DFT results

We ran DFT-HSE06 on the Mn_Ga–Zn_Ga complex in wurtzite gallium nitride (#186) (charge -1, spin 2, about Cs symmetry, nucleus: Ga with 4 N at 1.95 Å, 3.2 Å from the atom with the most spin, mean of 2 alike) (remark: the isotropic part lacks core polarization) and found that its ⁶⁹Ga principal hyperfine coupling constant (smallest in magnitude) is 8.04 MHz, its ⁶⁹Ga principal hyperfine coupling constant (second largest in magnitude) is 8.27 MHz and its gallium-69 hyperfine parameter along the principal axis of strongest coupling is 10.2 MHz.
When Br on As's site in zinc-blende InAs (F-43m) (charge +2, no free-carrier scattering, 1e20 defects/cm³) is calculated with r2SCAN + T-matrix and Boltzmann transport (remark: this method missed its lab check on dopants that give free carriers; the defect's scattering is probably a little low; the host's gap nearly or wholly closes in this functional), the average inverse relaxation time for phonon-defect scattering at 0.5 THz is 0.17 ns⁻¹, the average inverse relaxation time for phonon-defect scattering at 1 THz is 6.6 ns⁻¹, the average inverse relaxation time for phonon-defect scattering at 1.5 THz is 39 ns⁻¹ and the average inverse relaxation time for phonon-defect scattering at 2 THz is 32 ns⁻¹.
When a (110) superlattice composed of the perovskites CaTiO3 and CaZrO3 (repeat unit of 1 then 1 cation planes, zero applied stress, space group P21/c, axes a ≤ b of the pseudocubic cell) is calculated with DFT (LDA) (remark: the same calculation in PBEsol on the r2SCAN+rVV10 structure missed its lab check), the optical dielectric constant ε_opt (E ∥ a) is 5.25, the b-axis optical permittivity is 5.19 and the ε_∞ along c is 4.91.
We ran RPBE//rev-vdW-DF2 on atomic H adsorbed on Si-terminated CoSi2(111) precovered with 3.4 acac per nm² (1.49 nm² cell, acac: acetylacetonate) (remark: the same calculation in rev-vdW-DF2 missed its lab check on clean surfaces; the surface itself rearranges; the layer rearranges into a lower form than its reference; the clean surface's cell may differ in width) and found that its change in adsorbate binding energy from the clean surface (positive = weakened, negative = strengthened) is 0.19 eV.
When the clean GaAs(110) surface with an adsorbed Fe_3 cluster (lowest-energy structure found, unreacted with the surface) is calculated with r2SCAN+rVV10 (remark: this method missed its lab check; an atom lies within the surface; rests on an intact structure that is metastable against reacting with the surface), the E_b/n relative to isolated adatoms (positive = attractive) is 0.41 eV, the E_(N−1) + E_1 − E_N (adsorbed clusters and isolated adatom) is 0.82 eV, the energy per atom relative to the bulk metal is 1.68 eV and the mean adsorption energy per atom relative to free atoms (positive = exothermic) is 3.20 eV.
We ran RPBE//rev-vdW-DF2 on Rh(C2H4)2(acac) on Rh(111) with 15.9 Zn atoms nm⁻² preadsorbed (1.57 nm² cell, acac: acetylacetonate) (remark: the same calculation in rev-vdW-DF2 missed its lab check on clean surfaces) and found that its adsorbate binding energy (negative = attractive) is 0.46 eV.
We ran DFT-r2SCAN on Sc_Zr in PZT 50/50 (#160) (remark: this charge state isn't settled) and found that its nearest-neighbour Sc–O distance, charge state +1 is 2.00 Å, its off-center distance of the Sc dopant, charge state +1 is 0.36 Å, its nearest-neighbour Sc–O distance, charge state -1 is 2.03 Å and its off-center distance of the Sc dopant, charge state -1 is 0.10 Å.
We ran DFT-PBEsol on the [010]-oriented step edge on the (100) face of nickel (#225) (average over 8-fold coordinated Ni atoms (neighbors within 2.94 Å) on the stepped (701) surface with 12.1 Å wide terraces and unreconstructed single-layer steps) and found that its outward relaxation perpendicular to the vicinal surface relative to the bulk-terminated position is -0.06 Å, its mean bond-length relaxation (d − d_bulk)/d_bulk is -1.1 %, its centroid of the occupied d-projected DOS with respect to E_F is -1.71 eV and its atomic magnetic moment is 0.73 μ_B.
We ran DFT-r2SCAN on a Si vacancy with added H near the interface of HfSiO4 on Si(001) (3.1 Å into the Si from interface 1, the upper (001) face of Si against HfSiO4) (remark: one site in one model; includes a wider rearrangement of the stack; the defect moves or rebonds away from this site; its depth differs with its charge; not checked against measurements) and found that its binding energy relative to an isolated H atom with the Fermi level at the Si valence band maximum (positive = bound) is 2.12 eV.
When the gas-phase dissociative ionization e⁻ + As(NH2)(OtBu)2 → As(OtBu)2⁺ + NH2 + 2 e⁻ is calculated with r2SCAN-D4//ωB97X-D3(BJ) (remark: not checked against measurements), the 0 K thermochemical limit for the reaction is 9.24 eV.
We ran PBEsol on HSE06 geometries on the Zr_Al–H_i complex in 2H-aluminum nitride (charge +1, spin 1/2, about Cs symmetry, nucleus: Zr with 5 N at 2.04 to 2.90 Å and 1 H at 2.09 Å, part of the defect, 2.09 Å from the atom with the most spin) (remark: this charge is never the stable one; the isotropic part is numerically unsure by about 3 MHz; the isotropic part lacks core polarization) and found that its isotropic component of the ⁹¹Zr hyperfine tensor is 12.4 MHz.
When IrCl(CO)3 adsorbed on Ir(111) with a precoverage of 5.8 CH3 nm⁻² (A = 1.03 nm²) is calculated with RPBE//rev-vdW-DF2 (remark: the same calculation in rev-vdW-DF2 missed its lab check on clean surfaces; an adsorbed state may be short-lived), the adsorbate binding energy (negative = attractive) is 0.29 eV.